DFT results

Formula; Case; Theory; Remark; Binding energy (positive if bound) relative to interstitial H 6.0 Å into the amorphous InGaZnO4 (Fermi level at the VBM of amorphous InGaZnO4) [eV]; Binding energy (positive if bound) relative to interstitial H 6.0 Å into the amorphous InGaZnO4 (Fermi level at mid-gap of amorphous InGaZnO4) [eV]; Binding energy (positive if bound) relative to interstitial H 6.0 Å into the amorphous InGaZnO4 (Fermi level at the CBM of amorphous InGaZnO4) [eV]
Sn_Ga + H near the interface of amorphous SiO2 on amorphous InGaZnO4; 2.6 Å into the amorphous InGaZnO4 from interface 1; HSE06; "one site in one model; not checked against measurements"; -0.34; -0.34; -0.34